We ran MACE-MPA-0 (machine-learned potential) on SiAs2O7 (space group P21/c) and found that its bulk modulus B is 114 GPa.

When Sn5SiGe6 (space group P31m) is calculated with r2SCAN, the bulk modulus B is 58 GPa.